BaMg2IrIn [P4/mmm], 193Ir Mössbauer spectrum | DFT (r2SCAN) | Ir Mössbauer ΔEQ: -1.12 mm/s | EFG tensor eigenvalue Vzz for Ir: -7.29 ×10²¹ V/m² | iridium electric field gradient (EFG) asymmetry parameter: 0.00
Ba-Au-In compound BaAu4In4 [P42/nmc], Mössbauer signal from 197Au nuclei | DFT (r2SCAN) | Au Mössbauer ΔEQ: -1.27 mm/s | EFG tensor eigenvalue Vzz for Au: -11.9 ×10²¹ V/m² | gold electric field gradient (EFG) asymmetry parameter: 0.25
strontium gold germanide (SrAuGe) [P-6m2], Mössbauer signal from 197Au nuclei | DFT (r2SCAN) | Au Mössbauer ΔEQ: 3.98 mm/s | EFG tensor eigenvalue Vzz for Au: 37.5 ×10²¹ V/m² | gold electric field gradient (EFG) asymmetry parameter: 0.00
TiFeIrSn [F-43m], 193Ir Mössbauer spectrum | DFT (r2SCAN) | Ir Mössbauer ΔEQ: -0.15 mm/s | EFG tensor eigenvalue Vzz for Ir: -0.96 ×10²¹ V/m² | iridium electric field gradient (EFG) asymmetry parameter: 0.00
Mg-Au-In compound MgAu2In [P2/m], Mössbauer signal from 197Au nuclei | DFT (r2SCAN) | Au Mössbauer ΔEQ: -0.91 mm/s | EFG tensor eigenvalue Vzz for Au: -8.55 ×10²¹ V/m² | gold electric field gradient (EFG) asymmetry parameter: 0.02
gold bismuth antimonide (Au2BiSb2) [R-3m], Mössbauer signal from 197Au nuclei | r2SCAN+rVV10 | Au Mössbauer ΔEQ: 2.29 mm/s | EFG tensor eigenvalue Vzz for Au: 21.6 ×10²¹ V/m² | gold electric field gradient (EFG) asymmetry parameter: 0.00
potassium gold plutonium oxide (K2AuPuO6) [I4/mmm], Mössbauer signal from 197Au nuclei | DFT (r2SCAN) | Au Mössbauer ΔEQ: 0.28 mm/s | EFG tensor eigenvalue Vzz for Au: 2.63 ×10²¹ V/m² | gold electric field gradient (EFG) asymmetry parameter: 0.03
lanthanum iridium copper silicide (LaIrCuSi2) [I-4m2], Mössbauer signal from 193Ir nuclei | DFT (r2SCAN) | Ir Mössbauer ΔEQ: -2.67 mm/s | EFG tensor eigenvalue Vzz for Ir: -17.3 ×10²¹ V/m² | iridium electric field gradient (EFG) asymmetry parameter: 0.00
barium ruthenium gold nitride (Ba2RuAuN) [P4/mmm], Mössbauer signal from 197Au nuclei | r2SCAN+rVV10 | Au Mössbauer ΔEQ: 0.27 mm/s | EFG tensor eigenvalue Vzz for Au: 2.56 ×10²¹ V/m² | gold electric field gradient (EFG) asymmetry parameter: 0.00
Fe-Rh-Ir compound FeRh6Ir [Fm-3m], Mössbauer signal from 193Ir nuclei | DFT (r2SCAN) | Ir Mössbauer ΔEQ: -0.11 mm/s
AgAuBr2F3 [P-1], 197Au Mössbauer spectrum | DFT (r2SCAN) | Au Mössbauer ΔEQ: -0.71 mm/s | EFG tensor eigenvalue Vzz for Au: -6.73 ×10²¹ V/m² | gold electric field gradient (EFG) asymmetry parameter: 0.06
Ag-Au compound AgAu2 [P-3m1], Mössbauer signal from 197Au nuclei | DFT (r2SCAN) | Au Mössbauer ΔEQ: -0.27 mm/s | EFG tensor eigenvalue Vzz for Au: -2.50 ×10²¹ V/m² | gold electric field gradient (EFG) asymmetry parameter: 0.00